Computed values

When Mg3SnO4 (Cmmm) is calculated with HSE06@PBE, the computed Eg (direct) is 1.898 eV. We ran PBE+D3(BJ) on SnPtS4 (P3m1, trigonal) and found that its enthalpy of formation is -0.49 eV atom⁻¹. When InGa2PBi2 (I-4m2) is calculated with PBEsol, the volume is 29.2 Å3/atom. We ran LDA on CoNi3GeSi3 (Pm, monoclinic) and found that its volume is 11.8 Å3/atom. When Cr2AlVSe6 (R3, rhombohedral) (cell parameters taken from Cr2AlNbSe6) is calculated with PBEsol, the maximum spin magnetic moment on a single atom is 2.941 Bohr magnetons. When ordered Sn0.5Si0.5O2 (Cmmm, orthorhombic) ((001)-plane biaxial strain: -2%) is calculated with GW (G₀W₀@PBEsol), the computed E_gap is 4.57 eV. We ran PET-MAD-S 1.6 (machine-learned potential) on PbGe5 (P2_1, monoclinic) and found that its bulk modulus K is 48 GPa. When SbB3N4 (P-6m2, hexagonal) is calculated with rVV10, the calculated density is 3.747 g/cm3, the mean NN distance is 1.740 Å, the lattice parameter a is 3.011 Å, the c is 11.86 Å and the ⟨d⟩ from the Sb site to its 3 NNs is 1.739 Å. When LaLuV2O8 (I-4m2, tetragonal) is calculated with PBEsol, the volume is 13.7 Å3/atom. When CdMg4S5 (R3m) is calculated with PW91, the volume is 24.0 Å3/atom. When ordered Ge0.5Si0.5O2 (P2_1/c, monoclinic) (+0.5% [100] uniaxial strain) is calculated with LDA, the computed Eg (direct) is 2.726 eV. When W3MoSi8 (C2/m) (+1.5% uniaxial strain along [010], other dimensions held) is calculated with PBE, the mean density of states in a window of roughly ±0.4 eV centred on EF is 0.131 states/eV per atom. When LaCeBr6 (P-6, hexagonal) (+1% [11-20] uniaxial strain) is calculated with PET-OMat-S (machine-learned potential), the strain-induced change in total energy is 0.193 meV per atom and the stress along the uniaxial loading direction (positive for tension) is 0.185 GPa. When In4HfZrSi2O14 (Cm, monoclinic) is calculated with SevenNet-l3i5 (machine-learned potential), the minimum optical phonon frequency ω_min at the Γ point (imaginary modes negative) is 55.35 1/cm. We ran HSE03 on HfPtSe4 (P2/m, monoclinic) and found that its computed E_gap is 0.38 eV. When melilite-type Sr2MgGe2O7 is calculated with PBEsol, the CBM effective mass is 0.40 m0. When Ti4Cr2CN (P-3m1, trigonal) is calculated with TPSS, the magnetization M is 0.54 μ_B/atom. When Ni2CuZn3 (P4/mmm, tetragonal) ((110)-plane biaxial strain: +2%) is calculated with PET-OMat-S (machine-learned potential), the volume is 12.6 Å3/atom. We ran PBE on NiSiAs (F-43m, cubic) and found that its mean density of states in a window of roughly ±0.2 eV centred on EF is 0.574 states/eV per atom and its average Fermi velocity is 5.821 10⁵ m/s. We ran SevenNet-l3i5 (machine-learned potential) on Sr2ZrRuO6 (Pmna, orthorhombic) and found that its volume is 13.5 Å3/atom. We ran revPBE on PtFe (R-3m, rhombohedral) and found that its mean density of states in a window of roughly ±0.2 eV centred on EF is 0.735 states/eV per atom, its average Fermi velocity is 4.566 10⁵ m/s, its near-EF spin polarization is -50.89 % and its maximum spin magnetic moment on a single atom is 2.894 Bohr magnetons. When PtFe (CuAuI type, P4/mmm) is measured, the ordered moment is 2.8 μB (for Fe, 300 K, atomically ordered). We ran r²SCAN+D3(BJ)-ATM on ordered Hf0.75Ti0.25N (Cmmm, orthorhombic) and found that its volume is 11.1 Å3/atom. When Ge5Si (P3m1, trigonal) (at 0.5 GPa) is calculated with GFN1-xTB (tight binding) (remark: without LO-TO splitting), the highest optical phonon frequency at Γ is 322 1/cm. We ran revPBE on CaNi4O8 (R-3m) and found that its mean density of states in a window of roughly ±0.4 eV centred on EF is 0.455 states/eV per atom, its near-EF spin polarization is 29.30 % and its maximum spin magnetic moment on a single atom is 1.381 Bohr magnetons.